Ti2MnIr2PdAl2 (P-4m2, #115) (+0.8% biaxial strain in the (001) plane) was studied in PBEsol+DMFT, where its max. long-lived d moment (PM state) equals 0.254 μ_B, its highest instantaneous on-site magnetic moment of the d electrons equals 1.867 μ_B and its mass enhancement factor equals 1.156.
Cr4SnS8 (F-43m, #216) (spins up-up-down-down) was studied in r2SCAN-L, where its largest local magnetic moment (spin contribution) equals 2.753 μ_B and its energy relative to the ferromagnetically initialized state equals 9.550 meV per Cr atom.
Within PET-MAD-S 1.6 (machine-learned potential), Ca2N2Cl (C2/c) is found to have an atomic volume of 17.1 A^3/atom.
Within DFT (PBEsol), Pd4Tl3 (R-3, #148) is found to have a min. optical phonon freq. at Γ (imag. as negative) of 17.56 cm⁻¹.